Calculated properties

Sn<sub>5</sub>Ge<sub>3</sub>Si<sub>4</sub> in #6, Bi<sub>Sn</sub> center (site 5 of 5), 1/10 substitution
functional: PET-OMAD-S (machine-learned potential)
substitution energy: 0.59 eV

PdFr<sub>2</sub>Br<sub>6</sub> in #225, Cu<sub>Pd</sub> center, 1/4 substitution
functional: HLE16
maximum spin magnetic moment on a single atom: 0.403 μ_B

AlGa<sub>4</sub>P<sub>3</sub>As<sub>2</sub> in #22
functional: HSE06
volume: 21.3 Å3/atom

Fe<sub>5</sub>B<sub>2</sub>Ge in #140
functional: PBEsol+DMFT
theoretical band gap: 0.00 eV